formula & symmetry & system & method & atomic volume [Å³/atom] \\
\hline
β-lithium aluminide & Fd$\bar{3}$m & at 4 GPa & r²SCAN & 14.8 \\